1. cubic Nb-Rh compound NbRh3 (Pm-3m), Na at the Nb position, 25% Na doping: DFT (PBEsol) N(E) within ~0.4 eV of EF 0.857 states/eV per atom
2. scheelite VScO4, Pb at the vanadium position, 25% Pb doping: r2SCAN meta-GGA total magnetic moment per cell 1 Bohr magnetons, largest on-site spin moment 0.221 Bohr magnetons
3. tetragonal La-Sc-Pd compound LaScPd6 (P4/mmm), neutral Sc antisite on the La site, 32 atoms per supercell, pure elements as reference: PET-MAD-S 1.6 (machine-learned potential) formation energy -0.05 eV
4. orthorhombic Sc-Ru-Al compound Sc2Ru3Al (Cmmm), (010) slab, 6.6 Å slab: vdW-DF3-opt2 γ_surf 2.18 J/m²